Computed values

Formula & Functional & Remark & Result \\
\hline
lone Co adatom on two epitaxial Mo monolayers strained to the in-plane lattice of the underlying Ta(110) & r²SCAN+rVV10 & the added element's arrangement is assumed & shortest distance to an Mo atom at the most stable adsorption site 2.39 angstrom; height above the topmost atom of the clean surface at the most stable adsorption site 1.65 angstrom; net atomic charge from Bader analysis at the most stable site -0.31 e; unsigned Hirshfeld spin moment of the adatom in its ground-state adsorption site 1.98 μB \\
Ti adatom on Mo(211) & r²SCAN+rVV10 & the slab's magnetism may be an artefact & nearest Mo neighbor distance in the transition-state geometry of the most favorable hop 2.42 angstrom; adatom height at the transition state of the easiest hop, relative to the clean surface's outermost atom 1.16 angstrom; Bader partial charge at the lowest-barrier hop's transition state 0.83 e; adatom spin moment magnitude (Hirshfeld) at the lowest-barrier hopping saddle point 0.67 μB \\